Formula	Symmetry	Case	Method	Remark	Result
silicon carbide	F-43m, #216	C knock-on, bonded to 4 Si, 184-atom cell at 0 K, kicked about 3° off [110], 33° from pointing at a bonded neighbour, on a line that passes 0.2 Å from the C atom 3.1 Å ahead, one trajectory after a recoil of 24.8 eV	r²SCAN molecular dynamics	-	recoil atom displacement after 2.25 fs 0.44 Å; recoil atom displacement after 3.39 fs 0.65 Å; recoil atom displacement after 5.19 fs 0.92 Å; recoil atom displacement after 7.29 fs 1.18 Å; recoil atom displacement after 11.31 fs 1.64 Å; recoil atom displacement after 16.66 fs 2.18 Å
vapor-phase oxidative addition (OA) step Co(CH2CHCH2)(CO)2 + H2 → CoH2(CH2CHCH2)(CO)2	-	-	r²SCAN-D4//ωB97X-D3(BJ)	the same calculation in ωB97M-V missed its lab check on activation energies	298 K enthalpy of the transition structure for elementary step 1 of 2 on the singlet PES relative to infinitely separated reactants -2.5 kJ mol⁻¹
polar orthorhombic (Pca21) HfO2 with Be on 3.12% of the cation sites and compensating vacancies on 1.56% of the O sites	-	(111) film at 0% biaxial strain, one quasi-random Hf31BeO63 cell, single domain, axis 1 the long one and 3 along the polarization as counted from fluorite	LDA	not checked against measurements	C11 398 GPa; C22 389 GPa; C33 369 GPa; C23 128 GPa; C13 130 GPa; C12 162 GPa
amorphous AlF3	-	reaction Al* + 3 F* + 2 Zn(C2H5)2(g) → Al vacancy + AlF(C2H5)2(g) + 2 ZnF(C2H5)(g) at a top Al atom (originally bonded to 5 F), 1.39 nm² cell	ωB97M-V//r²SCAN+rVV10	r2SCAN+rVV10 missed its lab check on which materials etch; one site of one small amorphous model	overall reaction energy per atom removed 5.55 eV
beta-silicon nitride	-	P atom occupying a Si lattice site adjacent to a N monovacancy, in its lowest form at each charge	HSE06	the supercell may bias an open shell's anisotropy; its two charges lie on unlike sites or axes; not checked against measurements	defect level E(0/-3) − E_v, hydrostatic strain with ΔV/V₀ = -1.5% 4.330 eV; defect level E(0/-3) − E_v, hydrostatic strain with ΔV/V₀ = +1.5% 4.126 eV; thermodynamic transition level ε(0/-3) relative to the valence band maximum under -2% biaxial strain in the (001) plane 4.412 eV; thermodynamic transition level ε(0/-3) relative to the valence band maximum under +2% biaxial strain in the (001) plane 4.038 eV; CTL (0/-3) from the valence band edge at -1% strain, [100] uniaxial loading, most favourable orientation 4.244 eV; CTL (0/-3) from the valence band edge at +1% strain, [100] uniaxial loading, most favourable orientation 4.199 eV
Y-substituted Pbca HfO2 (antipolar orthorhombic), Y/(all cations) = 6.25%, compensating O vacancy site fraction = 1.56%	-	stress-free, one quasi-random Hf30Y2O63 cell	HSE06 on r²SCAN+rVV10 geometries	not checked against measurements	relative energy with respect to the ferroelectric Pca2_1 phase -8.8 meV per formula unit
gas-phase dissociative electron attachment e⁻ + ZrCpCl2 → ZrCl2⁻ + Cp	-	-	PBE0-D3(BJ)//ωB97X-D3(BJ)	not checked against measurements	minimum energy thermochemically required for the reaction at 0 K 3.44 eV
clean Mo(110) surface	-	reaction Mo(cht)(CO)3 → Mo(cht)(CO)2* + CO* (Mo(cht)(CO)3 = tricarbonyl(cycloheptatriene)molybdenum), 1.12 nm² cell, gas at 10 Pa	transition-state theory on optB88-vdW//r²SCAN+rVV10	r2SCAN+rVV10 missed its lab check on sticking probabilities; a higher saddle may lie on the way; the adsorbed molecule has a nearly broken bond	Arrhenius parameter E_a for the rate constant from the adsorbed state at 250 °C 0.41 eV; log10 k_fwd (k_fwd in s⁻¹, adsorbed reactant) at 250 °C 8.5; base-10 logarithm of the per-site forward rate in s⁻¹ at 250 °C, assuming no reverse reaction 4.1
single-atom Cl adsorbate on the Rh(211) facet	-	-	rev-vdW-DF2	this method missed its lab check on binding energies	G_ads (harmonic), 10 Pa, 200 °C -2.89 eV; G_ads (harmonic), 10 Pa, 300 °C -2.69 eV; G_ads (harmonic), 10 Pa, 400 °C -2.48 eV
amorphous 1:1:4 indium-gallium-zinc oxide	-	O atom (neighbours Ga at 1.82 Å (which has 4 O), Zn at 1.92 Å (4 O), In at 2.15 Å (4 O); 2.68 Å from the defect) at an O vacancy (charge +2; the missing O was bonded to 2 Ga and 1 Zn; nearest metals Zn at 2.6 Å, Ga at 3.0 Å, Zn at 3.1 Å, Ga at 3.1 Å and In at 3.1 Å), 1 eV broadening, energy scale calibrated to ZnO's measured peak	r²SCAN with a full core hole	not checked against measurements; a learned potential made the glass; includes a lasting rearrangement of the glass	σ_peak (O K-edge absorption, 1st of 2 peaks) 1.08 Mb; absolute height of the 2nd of 2 peaks in the oxygen K-edge absorption spectrum 0.44 Mb
the first transition state in the aqueous oxidation of the Si-Si bond of Si(OSiH3)(SiH3)(OH)-SiH3 (a cluster model of silicon with oxygen) by peracetic acid	-	3 further explicit waters, etchant at 1 mol/L, multistep oxidation; at this point: Si-O forms and 3 H transfers	ωB97M-V/SMD//B3LYP-D4	-	WBI(Si–Si_leaving) 0.88; q_IAO(central Si) 1.09 e; IAO charge q(Si) of the leaving atom 0.30 e; Wiberg bond index (WBI) for the incipient Si–O bond 0.40
SiMe3Cl adsorbed on bare hexagonal La2O3(0001)	-	coverage 0.83 per nm², intact	r²SCAN+rVV10	at best metastable, as a reacted form is lower in r2SCAN+rVV10	Q_Bader(adsorbate), net -0.02 e; ΔE_vac on adsorption -0.40 eV